{"formula": "TaSn₃S₆Se₂", "case": "neutral S monovacancy (site 6 of 6) in a sheet, 36-atom cell, from the pure elements", "xc": "PET-OMAD-S (machine-learned potential)", "energy of formation [eV]": 1.6}
{"formula": "Al5P4As", "sg": "Cm", "case": "(010) surface, 5.8 Å film", "xc": "r²SCAN+D4", "remark": "doubtful: it includes the strain energy of another functional's geometry", "surface energy σ [J/m²]": 1.2}
{"formula": "Mg2ZrTiN4", "sg": "P2/m", "case": "Sc substituting for Zr, 1 in 4", "xc": "r2SCAN", "energy of substitution [eV]": 1.1}
{"formula": "orthorhombic SrPd₄Si", "sg": "Pmma", "xc": "r2SCAN", "density of states within about 0.4 eV of the Fermi energy [states/eV per atom]": 0.323}
{"formula": "hexagonal Hf₃Zr₇Ga₃Sb₃", "sg": "P6̄2m", "case": "neutral antisite Zr on the Hf sublattice, 32-atom cell, from the pure elements", "xc": "PBEsol", "energy of formation [eV]": -0.3}
{"formula": "cubic Rb₂ZrBr₆", "sg": "Fm3̄m", "case": "(111) surface plane, 6.1 Å film", "xc": "GW (G0W0 from r²SCAN)", "calculated direct gap E_g,dir [eV]": 6.243}
{"formula": "tetragonal NbWO₄", "sg": "I4₁md", "xc": "r2SCAN", "volume per atom [Å^3/atom]": 11}
{"formula": "Nb5Ir4Pd", "sg": "P4/mmm", "xc": "SOGGA", "remark": "doubtful: it includes the strain energy of another functional's geometry", "formation enthalpy [eV atom⁻¹]": -0.5}